{"formula": "HfTiN2", "sg": "I41/amd", "xc": "r²SCAN", "share of sunlight that a flat surface absorbs [%]": 22, "plasmonic quality −ε1/ε2 at 633 nm": 4.50, "reflectance at 633 nm [%]": 88, "contrast of the reflectance between polarisations at 633 nm [points]": 6, "ratio of the second-greatest to the greatest of the three principal plasma energies": 1}
{"formula": "Th2O2Te", "sg": "I4/mmm", "xc": "r2SCAN+rVV10", "share of sunlight that a flat surface absorbs [%]": 67, "plasmonic quality −ε1/ε2 at 633 nm": 0.00, "reflectance at 633 nm [%]": 22, "transmittance of daylight through a film 10 nm thick [%]": 77, "contrast of the reflectance between polarisations at 633 nm [points]": 6, "ratio of the second-greatest to the greatest of the three principal plasma energies": 1}
{"formula": "Li2InGa", "sg": "F-43m", "xc": "r²SCAN", "share of sunlight that a flat surface absorbs [%]": 42, "plasmonic quality −ε1/ε2 at 250 nm": 2.27, "reflectance at 250 nm [%]": 77, "transmittance of daylight through a film 10 nm thick [%]": 13}
{"formula": "rock-salt ThGe", "xc": "r²SCAN", "share of sunlight that a flat surface absorbs [%]": 52, "plasmonic quality −ε1/ε2 at 633 nm": 0.00, "reflectance at 633 nm [%]": 42, "transmittance of daylight through a film 10 nm thick [%]": 33, "contrast of the reflectance between polarisations at 633 nm [points]": 0, "ratio of the second-greatest to the greatest of the three principal plasma energies": 1}
{"formula": "ThRe2SiC", "sg": "Cmcm", "xc": "r²SCAN", "share of sunlight that a flat surface absorbs [%]": 43, "plasmonic quality −ε1/ε2 at 450 nm": 0.00, "reflectance at 450 nm [%]": 47, "contrast of the reflectance between polarisations at 450 nm [points]": 7}
{"formula": "ThRu2SiC", "sg": "Cmcm", "xc": "r²SCAN", "share of sunlight that a flat surface absorbs [%]": 47, "plasmonic quality −ε1/ε2 at 450 nm": 0.00, "reflectance at 450 nm [%]": 51, "contrast of the reflectance between polarisations at 450 nm [points]": 15}
{"formula": "Li2Cd2Al", "sg": "R-3m", "xc": "r²SCAN", "share of sunlight that a flat surface absorbs [%]": 34, "plasmonic quality −ε1/ε2 at 350 nm": 1.36, "reflectance at 350 nm [%]": 73, "transmittance of daylight through a film 10 nm thick [%]": 18, "contrast of the reflectance between polarisations at 350 nm [points]": 6, "ratio of the second-greatest to the greatest of the three principal plasma energies": 1}
{"formula": "ScZrP", "sg": "Pnma", "xc": "r²SCAN", "share of sunlight that a flat surface absorbs [%]": 48, "plasmonic quality −ε1/ε2 at 633 nm": 0.00, "reflectance at 633 nm [%]": 53, "contrast of the reflectance between polarisations at 633 nm [points]": 5, "ratio of the second-greatest to the greatest of the three principal plasma energies": 0.82}
{"formula": "HfSb", "sg": "Cmcm", "xc": "r²SCAN", "share of sunlight that a flat surface absorbs [%]": 50, "plasmonic quality −ε1/ε2 at 633 nm": 0.00, "reflectance at 633 nm [%]": 49, "transmittance of daylight through a film 10 nm thick [%]": 24}
{"formula": "SrAu2Al2", "sg": "P4/nmm", "xc": "r²SCAN", "share of sunlight that a flat surface absorbs [%]": 29, "plasmonic quality −ε1/ε2 at 633 nm": 0.73, "reflectance at 633 nm [%]": 67, "transmittance of daylight through a film 10 nm thick [%]": 29, "contrast of the reflectance between polarisations at 633 nm [points]": 10, "ratio of the second-greatest to the greatest of the three principal plasma energies": 1}
{"formula": "CaPtSn", "sg": "F-43m", "xc": "r²SCAN", "share of sunlight that a flat surface absorbs [%]": 40, "plasmonic quality −ε1/ε2 at 633 nm": 0.87, "reflectance at 633 nm [%]": 55, "transmittance of daylight through a film 10 nm thick [%]": 60}
{"formula": "Pt2Zn2SnSb", "sg": "P-4m2", "xc": "r2SCAN+rVV10", "share of sunlight that a flat surface absorbs [%]": 29}
{"formula": "Zr3Sb", "sg": "Pm-3n", "xc": "r2SCAN+rVV10", "share of sunlight that a flat surface absorbs [%]": 39, "plasmonic quality −ε1/ε2 at 532 nm": 0.43, "reflectance at 532 nm [%]": 58, "transmittance of daylight through a film 10 nm thick [%]": 25}
{"formula": "LiMg2In3", "sg": "Pmma", "xc": "r²SCAN", "share of sunlight that a flat surface absorbs [%]": 16, "plasmonic quality −ε1/ε2 at 250 nm": 3.50, "reflectance at 250 nm [%]": 82, "transmittance of daylight through a film 10 nm thick [%]": 19, "contrast of the reflectance between polarisations at 250 nm [points]": 3}
{"formula": "Ca2TlIn3", "sg": "P3m1", "xc": "r²SCAN", "share of sunlight that a flat surface absorbs [%]": 39, "plasmonic quality −ε1/ε2 at 300 nm": 1.07, "reflectance at 300 nm [%]": 64, "transmittance of daylight through a film 10 nm thick [%]": 11}
{"formula": "KRh2As2", "sg": "I4/mmm", "xc": "r²SCAN", "share of sunlight that a flat surface absorbs [%]": 60, "plasmonic quality −ε1/ε2 at 633 nm": 0.00, "reflectance at 633 nm [%]": 35, "transmittance of daylight through a film 10 nm thick [%]": 32, "contrast of the reflectance between polarisations at 633 nm [points]": 1, "mean ε2 of the transitions between bands from 800 to 2500 nm": 8.7}